Simulation summary

When RbNb₂O₅ (Cmmm, No. 65) (under biaxial strain of -2.25% in the (001) plane) is calculated with SCAN, the density of states within about 0.2 eV of the Fermi level is 0.186 states/eV per atom. When GdPd (Cmcm, No. 63) (uniaxial strain ε = -1.5% along [010]) is calculated with LAK, the density of states within about 0.2 eV of the Fermi level is 0.563 states/eV per atom, the mean Fermi velocity is 4.969 10⁵ m/s, the spin polarisation near the Fermi level is 3.23 % and the largest spin moment on one atom is 6.876 μB.